Calculated properties

Measurements on CaTiO3 (Pnma) find a static permittivity of 162 (ceramic, 293 K, at 1 MHz). Within r²SCAN, CaTiO3 (space group R-3) is found to have a static dielectric constant κ of 18.
Sc4La3BiO12 (space group #1) (+1% isotropic strain within the (001) plane) was studied in GGA-PBEsol, where its static dielectric constant κ equals 38.
Within r²SCAN, NaGeO6I (space group P312) is found to have a static dielectric constant κ of 7.
rocksaline MgMoN2 (shear strain of +6.75% between the [0001] and [11-20] directions) was studied in r²SCAN, where its static dielectric constant κ equals 16.